{"compound": "hexagonal LiSe", "space_group": "No. 194", "method": "PBEsol+D3(BJ)", "C11 [GPa]": 48.74, "C12 [GPa]": 51.15, "C13 [GPa]": 13.33, "C33 [GPa]": 119.5, "C44 [GPa]": 15.76}
{"compound": "tetragonal Ba2Ag3Se2P2", "space_group": "No. 139", "method": "PET-MAD-S 1.6 (machine-learned potential)", "C11 [GPa]": 105.3, "C12 [GPa]": 23.68, "C13 [GPa]": 26.08, "C33 [GPa]": 46.78, "C44 [GPa]": 19.49}
{"compound": "rhombohedral AgInSe2 (AISe)", "space_group": "No. 166", "method": "SevenNet-l3i5 (machine-learned potential)", "C11 [GPa]": 89.42, "C12 [GPa]": 45.67, "C13 [GPa]": 45.75, "C33 [GPa]": 82.86, "C44 [GPa]": -0.87}
{"compound": "trigonal PbSi5CGe5", "space_group": "No. 156", "method": "PET-OMAD-S (machine-learned potential)", "remark": "doubtful: it relaxed to a cell whose proportions differ from the given one's by over 8%", "C11 [GPa]": 95.78, "C12 [GPa]": 46.63, "C13 [GPa]": 62.25, "C33 [GPa]": 105.9, "C44 [GPa]": -30.97}